Computed values

Compound; Space group; Functional; Elastic stiffness constant C44 [GPa]
In7N4P3; R3m; PET-MAD-S 1.6 (machine-learned potential); 32.95